{"formula": "S at the Σ5 (210)[001] symmetric tilt grain boundary of Ir (fcc)", "case": "replacing Ir, 6.05 solute atoms per nm²", "xc": "r2SCAN meta-GGA", "smallest distance between an sulfur atom and any iridium atom [Å]": 2.25, "S solute Bader net charge [e]": -0.26, "normal expansion relative to the clean grain boundary [Å]": -0.16}